Simulation summary

Formula; Space group; Case; Theory; Remark; Result; expt.
ScSeS; P-1, No. 2; evaluated at temperature T = 600 K; DFT-r2SCAN; -; "lattice thermal conductivity along the a axis 1.6 W/(m·K); κ_lat (b axis) 1.6 W/(m·K); κ_ph ∥ c 1.3 W/(m·K)"; -
NiAuF; Pmn21, No. 31; evaluated at temperature T = 300 K; DFT-r2SCAN; "metallic, and in good metals electrons carry most of the heat; the lattice part leaves out scattering by electrons, so may be too high"; "lattice thermal conductivity along the a axis 2.9 W/(m·K); κ_lat (b axis) 1.5 W/(m·K); κ_ph ∥ c 1.6 W/(m·K)"; -
ZrCl3; C2/m, No. 12; evaluated at temperature T = 600 K; r2SCAN+rVV10; -; "lattice component of thermal conductivity (κ_l) 1.1 W/(m·K); lattice thermal conductivity κ_pure of isotopically pure material 1.1 W/(m·K); κ_L at 100 nm grain size 0.93 W/(m·K); phonon thermal diffusivity 0.68 mm²/s; isochoric volumetric heat capacity 1.60 MJ/(m³ K); heat-capacity-weighted relative anharmonic linewidth (% of phonon frequency) 5.3"; -
Hf3Ni3As4; I-43d, No. 220; evaluated at temperature T = 300 K; DFT-r2SCAN; -; "lattice component of thermal conductivity (κ_l) 3.0 W/(m·K); lattice thermal conductivity κ_pure of isotopically pure material 3.1 W/(m·K); κ_L at 100 nm grain size 1.9 W/(m·K); phonon thermal diffusivity 1.2 mm²/s; isochoric volumetric heat capacity 2.46 MJ/(m³ K); heat-capacity-weighted relative anharmonic linewidth (% of phonon frequency) 1.2"; -
Ba2Ta2TeO10; Pbca; at 600 K; DFT-r2SCAN; -; "lattice thermal conductivity along the a axis 1.8 W/(m·K); κ_lat (b axis) 0.98 W/(m·K); κ_ph ∥ c 1.5 W/(m·K)"; -
cotunnite HfO2; Pnma; at 300 K; DFT-r2SCAN; -; "lattice component of thermal conductivity (κ_l) 7.7 W/(m·K); lattice thermal conductivity κ_pure of isotopically pure material 7.7 W/(m·K); κ_L at 100 nm grain size 6.1 W/(m·K); phonon thermal diffusivity 2.5 mm²/s; isochoric volumetric heat capacity 3.12 MJ/(m³ K); heat-capacity-weighted relative anharmonic linewidth (% of phonon frequency) 2.1"; HfO2 (phase not stated): thermal conductivity 1.14 W/(m K) (298 to 698 K)
Li2PdP2O7; Imma, No. 74; evaluated at temperature T = 300 K; DFT-r2SCAN; -; "lattice component of thermal conductivity (κ_l) 5.1 W/(m·K); lattice thermal conductivity κ_pure of isotopically pure material 5.2 W/(m·K); κ_L at 100 nm grain size 3.6 W/(m·K); phonon thermal diffusivity 2.4 mm²/s; isochoric volumetric heat capacity 2.16 MJ/(m³ K); heat-capacity-weighted relative anharmonic linewidth (% of phonon frequency) 1.7"; -
Ce3AlVS7; P63, No. 173; evaluated at temperature T = 300 K; DFT-r2SCAN; -; "lattice thermal conductivity along the a axis 1.6 W/(m·K); κ_lat (b axis) 1.6 W/(m·K); κ_ph ∥ c 2.6 W/(m·K)"; -
BiTiRuO6; P312, No. 149; evaluated at temperature T = 300 K; DFT-r2SCAN; -; "lattice component of thermal conductivity (κ_l) 2.7 W/(m·K); lattice thermal conductivity κ_pure of isotopically pure material 2.7 W/(m·K); κ_L at 100 nm grain size 2.2 W/(m·K); phonon thermal diffusivity 1.0 mm²/s; isochoric volumetric heat capacity 2.55 MJ/(m³ K); heat-capacity-weighted relative anharmonic linewidth (% of phonon frequency) 3.5"; -
MgWO4; C2/c, No. 15; evaluated at temperature T = 300 K; r2SCAN+rVV10; -; "lattice thermal conductivity along the a axis 6.8 W/(m·K); κ_lat (b axis) 1.7 W/(m·K); κ_ph ∥ c 7.7 W/(m·K)"; -
Ca2PbO4; Pbam, No. 55; evaluated at temperature T = 600 K; DFT-r2SCAN; -; "lattice thermal conductivity along the a axis 3.0 W/(m·K); κ_lat (b axis) 3.1 W/(m·K); κ_ph ∥ c 5.3 W/(m·K)"; -
cubic YOF; F-43m, No. 216; evaluated at temperature T = 600 K; DFT-r2SCAN; -; "lattice component of thermal conductivity (κ_l) 6.6 W/(m·K); lattice thermal conductivity κ_pure of isotopically pure material 6.6 W/(m·K); κ_L at 100 nm grain size 5.3 W/(m·K); phonon thermal diffusivity 2.2 mm²/s; isochoric volumetric heat capacity 3.03 MJ/(m³ K); heat-capacity-weighted relative anharmonic linewidth (% of phonon frequency) 5.3"; -